Computed values

trisodium hexafluoroaluminate (Na3AlF6) in I4/mmm, pressure: 10 GPa by TPSS -> calculated band-gap energy 6.18 eV
CuCoRhF6 in P312, spiral magnetic structure, 120° turn angle by HSE06 (remark: doubtful: differences from other cells or methods may come from unequal k-meshes, smearings or other settings) -> calculated band-gap energy 1.55 eV
Ir2RhCo4Ni in P4/mmm by LDA (VWN) -> calculated band-gap energy 0.00 eV
Y3MnAl3Pb2 in P-62m by PBEsol+SOC -> calculated band-gap energy 0.00 eV
europium hydride chloride (EuHCl) in P4/nmm, under uniaxial strain of +1% in the [110] direction by PBE0 -> calculated band-gap energy 2.73 eV
CoNi in Pmma, pressure: 5 GPa by HSE12 -> calculated band-gap energy 0.00 eV
Nb2NiAs in P2_1/m by HSE06 -> calculated band-gap energy 0.00 eV
Sc2VAsO8 in I-4, under uniaxial strain of +1% in the [001] direction by HSE06 -> calculated band-gap energy 4.29 eV
MoIrCo in P2_1/m by WC -> calculated band-gap energy 0.00 eV
Li6Si in R-3m by HSEsol -> calculated band-gap energy 0.00 eV
Sr2YFe3O9 in P-3m1 by vdW-DF-cx -> calculated band-gap energy 0.00 eV
NaLuTe2 in R-3m by HSE06 -> calculated band-gap energy 1.95 eV